According to r2SCAN+rVV10, a (100) slab of monoclinic IInTe (space group P21/c) has an ionisation energy of 6.3 eV. According to r2SCAN+rVV10, monoclinic RhTe4Zr (space group P2/m) has a net magnetization of 0.0 μB per atom. According to r2SCAN, monoclinic InNiPr (space group C2/m) (no spin) has a formation enthalpy of -0.5 eV/atom. At the r2SCAN+rVV10 level, Cd3Zn2Cl10 (space group R-3m) shows an area-normalized exfoliation energy of 10.3 meV/Å^2. According to r2SCAN+rVV10, a (010) slab of monoclinic CdLu2Se4 (space group P2/c) has a surface energy per unit area of 0.3 J/m^2. At the r2SCAN+rVV10 level, rhombohedral Cl6Cs2LiSc (space group R-3m) shows a formation enthalpy of -2.5 eV/atom. According to HSE06, with the vacuum from r2SCAN+rVV10, a (10-10) slab of hexagonal AgO2Rh (space group P63/mmc) (against: TiO2) has an ionization potential from the HSE06 hybrid functional of 5.93 eV and an electron affinity χ calculated with HSE06 of 3.78 eV. At the VASP (PBEsol) level, Na-doped CdTe (10^16.55 cm⁻³) grown at 450 °C with an anion share of 1 shows a base-10 logarithm of the hole concentration per cm³ of 16.57 and an acceptor ionisation energy of 0.0498 eV. At the a learned potential, on slabs that it relaxed and DFT didn't level, BaCu2AsF (space group R-3m) shows a mean surface energy γ of the equilibrium morphology (slabs relaxed by ML force field, not by DFT) of 0.54 J/m^2, a Wulff area fraction of the main facet family from slabs relaxed with a machine-learning potential but not with DFT of 45 %, a flatness of the Wulff construction from slabs optimized with a machine-learned interatomic potential and not with DFT of 1.72, an equilibrium morphology elongation (slabs optimised with an ML potential, not with DFT) of 1 and a Wulff particle sphericity Ψ (surface slabs relaxed by a machine-learning force field, not DFT) of 0.83. According to HSE06, monoclinic AlI3TeTl2 (space group P21) has a calculated direct band gap of 2.15 eV. According to r2SCAN, tetragonal O4SiZr (space group I41/amd) has an ε_elec from r2SCAN of 3.87. In experiments on it, the electronic permittivity is 3.84 (zircon, above 10^12 Hz). According to r2SCAN+rVV10, a (100) slab of orthorhombic AcAs4KRh4 (space group Cmmm) (another cut) has a surface energy per unit area of 0.9 J/m^2.